Computed values

* Cu2O(100) with 5.6 bridging OH per nm² (a model of copper's native oxide), reaction O-H* + Hf(NMe2)4 → O-Hf(NMe2)3* + HNMe2 (Hf(NMe2)4 = tetrakis(dimethylamido)hafnium) at a full inhibitor layer of bis(dimethylamino)dimethylsilane (bound by SiMe2(NMe2)2 + H* → SiC4H12N* + C2H7N; 1.4 per nm²), less one molecule per cell,, 1.43 nm² cell: r²SCAN+rVV10 (remark: an unconfirmed saddle) Bader charge of the reacting O atom at the transition state -1.26 e, Bader charge of the reacting H atom at the transition state 0.57 e, Bader charge of the reacting Hf atom at the transition state 2.46 e, Bader charge of the reacting N atom at the transition state -1.25 e
* gas-phase EI fragmentation MoSCl3 + e⁻ → [MoCl3]⁺ + S + 2e⁻: CCSD(T)//ωB97X-D3(BJ) (remark: not checked against measurements; some of this molecule's thresholds have a large triples correction) thermochemical threshold energy at 0 K 13.09 eV
* gaseous Hf(NMe2)(OEt), name: (dimethylamido)(ethoxo)hafnium: ωB97M-V//ωB97X-D3(BJ) ground-state spin multiplicity 1
* aqueous reaction H2SO4 + Ga(OH)2(OGa(OH)2(H2O))(H2O) → S(O)2(OH)(OGa(OH)2(H2O)) + Ga(OH)3(H2O), undissociated molecules at 1 mol/L in pure water, no explicit solvent: LC-ωPBE-D3(BJ)/SMD//B3LYP-D4 (remark: checked against only a few measurements) Gibbs energy of reaction at 25 °C -16.1 kJ/mol
* Σ3 (22-1)/(001)[1-10] asymmetric tilt grain boundary in rock-salt ZrN: DFT-r2SCAN (remark: a lower structure may exist) shortest N-N distance 2.79 Å, shortest N-Zr distance 2.15 Å, shortest Zr-Zr distance 3.05 Å
* O vacancy near the interface of SiO2 on Si3N4, 2.7 Å into the amorphous SiO2 from interface 1, at a site bonded to 2 Si: TASK (remark: one site in one model; one charge is only metastable; the same calculation in HSE06 missed its lab check) transition level above valence band of amorphous Si3N4 (-1/-2) 4.76 eV
* Si(100)-2×1 surface saturated with H–Si–Si–OH dimers, all oriented the same way within a row, F atom (in F4S, which has no bond to the surface; bonded to S; one of 2 alike) of reacted SF6 (split into F4S (with no bond to the surface) and 2 × F (on Si)), coverage 0.85 per nm²: HSE06 ΔSCF on r²SCAN+rVV10 geometries (remark: its lab check passed, but had no case like this; other products may be lower; less sure, as electrons probably drifted into a level that the hole pulls down) core-level F 1s binding energy (from the vacuum level of the adsorbate-free surface, calibrated to one measured line) 692.75 eV
* gaseous AlMe(iPr), name: isopropyl(methyl)aluminium: B2GP-PLYP-D3(BJ)//ωB97X-D3(BJ) (remark: not checked against measurements) vertical ionization energy 6.77 eV, vertical electron affinity 0.59 eV, adiabatic electron affinity 0.89 eV, anion vertical detachment energy 1.11 eV
* bare tungsten (110) facet, etch step HCl(g) → Cl (on 3 W) + H (on 3 W) (HCl breaking its H-Cl bond), 1.13 nm² cell: RPBE//r²SCAN+rVV10 (remark: not checked against measurements) reaction energy (from the separated reactants to the product) -2.05 eV
* gaseous Ga(OAc)2, name: bis(acetato)gallium: ωB97X-D3(BJ) zero-point energy 2.811 eV
* bare Ir(111), F atom (in FN; bonded to N) of reacted NF3 (split into FN (on Ir) and 2 × F (on Ir)), coverage 0.98 per nm²: r²SCAN+rVV10 (remark: other products may be lower) bond length F-N 1.40 Å, height above the adsorbate-free surface's top heavy atom 2.7 Å
* a-In–Ga–Zn–O with cation ratio In:Ga:Zn = 10:1:1, O atom (bonded to 4 In; 3.12 Å from the defect) at an O vacancy holding two H (charge +2; as one H on metal and a hydroxyl; the missing O was bonded to 4 In; nearest metals In at 2.1 Å, In at 2.2 Å, In at 2.3 Å, In at 2.3 Å and In at 3.4 Å): DFT-r2SCAN (remark: not checked against measurements; a learned potential made the glass; without the cell's charged background, about 0.2 eV higher per unit of positive charge; with the core hole its sign may differ) initial-state O 1s binding-energy shift (relative to its element's mean in the defect-free film) 0.55 eV, initial-state O 1s binding-energy shift (relative to the same atom without the defect) 0.16 eV
* polar o-phase (Pca21) Hf0.5Zr0.5O2 (011) film with 8 layers of metal ions and vacuum on both sides, polar axis c, Hf and Zr in alternate planes, with 1 × (F⁻ added on the positive face and H⁺ added on the negative face) per 37 Å² cell: LDA on r²SCAN+rVV10 geometries (remark: not checked against measurements; rough, as the bare film leaves this phase) energy change from the bare film (per pair of charges put on the faces, taking up HF, negative if favorable) -1.849 eV
* Rh (Fm-3m), Se substituting for Rh at an intrinsic stacking fault (ISF) on (111): DFT-r2SCAN (remark: this method missed its lab check) change in the fault energy per 1% of sites (estimated for a dilute random solution) -9.2 mJ/m²
* amorphous HfO2 with a surface OH density of 6.7 nm⁻², O atom (in CO2; bonded to C, and to Hf of the surface) of reacted CO2 (turned into CHO3 (with OH from the slab, on Hf)), coverage 0.84 per nm²: PBEsol ΔSCF on r²SCAN+rVV10 geometries (remark: its lab check passed, but had no case like this; one small patch, and a learned potential made the glass; other products may be lower) core-level O 1s binding energy (from the vacuum level of the adsorbate-free surface, calibrated to one measured line) 536.28 eV, core-level O 1s binding-energy shift (relative to the substrate's own line) 1.77 eV
* hydroxylated α-cristobalite SiO2(101) (single silanols, 4.9 OH/nm²), C atom (in C8H21HfO4; bonded to 2 H, O and C; C-O 1.42 Å, C-C 1.51 Å; one of 3 alike) of reacted Hf(OEt)4 (turned into C8H21HfO4 (with H from the slab, on O)), coverage 0.61 per nm²: HSE06 ΔSCF on r²SCAN+rVV10 geometries (remark: its lab check passed, but had no case like this; other products may be lower) core-level C 1s binding energy (from the vacuum level of the adsorbate-free surface, calibrated to one measured line) 291.39 eV
* Nb on Hf's site in free-standing monolayer 1T-HfSe2: DFT-HSE06 (remark: not checked against measurements) formation energy when neutral (from bcc Nb and hcp Hf) 2.22 eV
* Sb in place of one Si atom 4.9 Å below the Ni/Si-terminated NiSi(111) surface, axes b < a < c: r²SCAN+rVV10 on rescaled rev-vdW-DF2 geometries (remark: the same calculation in rev-vdW-DF2 missed its lab check on pure metals) substitution energy (Sb taken from gaseous SbH3 minus 3/2 H2, Si returned to solid Si) 0.16 eV
* polar orthorhombic HfO2 (space group 29) with cation-site Ni at 9.38% and compensating O vacancies on 4.69% of the O sublattice, stress-free, one quasi-random Hf29Ni3O61 cell, single domain, axis 1 the long one and 3 along the polarization as counted from fluorite: r²SCAN+rVV10 (remark: not checked against measurements) elastic constant C11 355 GPa, elastic constant C22 368 GPa, elastic constant C33 369 GPa, elastic constant C23 126 GPa, elastic constant C13 116 GPa, elastic constant C12 144 GPa
* reaction N2* → 2 N* on Si-terminated CoSi2(111) precovered with 16.1 Si per nm², 1.12 nm² cell: harmonic transition-state theory on RPBE//rev-vdW-DF2 (remark: the surface itself rearranges) log10 of the forward rate constant in s⁻¹ (200 °C) -17.3, log10 of the forward rate constant in s⁻¹ (300 °C) -12.8, log10 of the forward rate constant in s⁻¹ (400 °C) -9.5, log10 of the reaction probability per collision from the gas (300 °C) -26.4
* wurtzite-structure AlN containing 8.33 at.% calcium and 8.33 at.% silicon relative to total cations, (0001) film at +3% biaxial strain, one quasi-random Al40Ca4Si4N48 cell: HSE06 on r²SCAN+rVV10 geometries (remark: this method missed its lab check) calculated band gap (counting any defect levels) 4.1 eV
* OH-terminated amorphous Al2O3 (7.2 OH nm⁻²), reaction PhPO3H2 → PC6H6O3* + H* (PhPO3H2 = phenylphosphonic acid), 1.11 nm² cell: HSE06-D3(BJ)//r²SCAN+rVV10 (remark: not checked against measurements; one patch of a glass that a learned potential made; the slab has a lower form) reaction energy (from the separated reactants to the adsorbed products) -2.66 eV
* 4H-SiC, iridium in an interstitial position, net spin 0 μB at charge +1 and 1 μB at charge 0: DFT-r2SCAN (remark: such barriers missed their lab check, and real ones can be far lower) classical capture barrier from the configuration-coordinate curves (electron capture at charge +1) 0.88 eV, Marcus capture barrier (electron capture at charge +1) 0.16 eV, Marcus capture barrier (hole capture at charge 0) 0.23 eV
* N-covered Al(110) at a coverage of 2.2 N atoms/nm², starting from the clean surface, 0.90 nm² cell: r²SCAN+rVV10 (remark: a rebuilt layer, which a real surface needn't reach; this method missed its lab check on level shifts) work function 4.18 eV, change in work function from the unmodified surface 0.00 eV